DFT results

* HfO2: polar orthorhombic HfO2 with 1 Al added, and 1 Hf and 2 O removed, in charge state +1, structure 17bbc5: PBEsol energy from the start -0.16 eV
* Si: silicon with 2 Si added, in charge state +2, structure 96b5cd: PBEsol energy from the start -0.64 eV